Simulation summary

With r2SCAN+rVV10, we obtain for 4H-SiC(11-20), clean before adsorbing 11.2 Cl nm⁻² (surface unit cell of 1.07 nm²) (remark: a rebuilt layer, which a real surface needn't reach; from a provisional projection) an initial-state average ICOHP of the back bonds to C left unbroken, for surface Si that gains 1 added Cl neighbors of -7.95 eV and a back-bond strength as mean ICOHP after modification, intact Si–C bonds of surface Si bonded to 1 added Cl of -7.52 eV.